DFT results

According to rev-vdW-DF2//r2SCAN+rVV10, the reaction O-ZrCl(OH)2* + H2O → O-Zr(OH)3* + HCl (co-reactant's ligand exchange; following O-H* + ZrCl4 → O-ZrCl3* + HCl and then O-ZrCl3* + H2O → O-ZrCl2(OH)* + HCl and then O-ZrCl2(OH)* + H2O → O-ZrCl(OH)2* + HCl; the grafted Zr is bonded to one O and one OH of the surface) on α-cristobalite SiO2(101) with a single-silanol density of 4.9 nm⁻² (1.63 nm² cell) (remark: r2SCAN+rVV10 missed its lab check on barriers; the saddle may be that of another motion) has a reaction barrier with respect to the adsorbed initial state of 0.76 eV, an energy of the transition state with respect to the infinitely separated reactants of 0.07 eV, a reverse activation barrier E_a,r with respect to the adsorbed products of 0.09 eV and an overall ΔE‡ including the desorption step (greatest rise from any state to any that follows it) of 1.03 eV.